At the HSE06 on r2SCAN geometries level, a Ga atom (bonded to 4 O at 1.81 to 1.95 Å) (the lower in coupling of 2 such) in amorphous InGaZnO4 of low density (4.75 g/cm³) (defect-free, quenched sample 4) (remark: such values missed their lab check; a learned potential made the glass) shows a NQCC C_Q for Ga-71 of 23.2 MHz.